We ran r2SCAN on a dilute Si impurity in Ir3B2 in Fdd2, No. 43 and found that its Si solution enthalpy is -0.41 eV, its Si solution enthalpy at saturation is 1.29 eV and its change in crystal volume on incorporating a single silicon impurity is 7.6 Å³.

When a dilute Si impurity in Ti2TaC3 in Pnma, No. 62 is calculated with r2SCAN, the Si solution enthalpy is 2.49 eV, the Si solution enthalpy at saturation is 3.05 eV and the change in crystal volume on incorporating a single silicon impurity is 10.4 Å³.

We ran r2SCAN on a dilute Si impurity in Ta5B6 in Cmmm, No. 65 and found that its Si solution enthalpy is 1.49 eV, its Si solution enthalpy at saturation is 1.54 eV and its change in crystal volume on incorporating a single silicon impurity is 7.7 Å³.

We ran r2SCAN on a dilute Si impurity in Sc2Co3Ge5 in Cmc21, No. 36 and found that its Si solution enthalpy is -0.37 eV, its Si solution enthalpy at saturation is 0.37 eV and its change in crystal volume on incorporating a single silicon impurity is -3.1 Å³.

When a dilute Si solute in MgZr6Sn in P-6m2 is calculated with r2SCAN, the Si solution enthalpy is -1.41 eV, the Si solution enthalpy at saturation is 1.31 eV and the change in crystal volume on incorporating a single silicon impurity is -10.5 Å³.

We ran r2SCAN on a dilute Si solute in Zr2Co3Ga in P63/mmc and found that its Si solution enthalpy is -1.63 eV, its Si solution enthalpy at saturation is 0.18 eV and its change in crystal volume on incorporating a single silicon impurity is -3.0 Å³.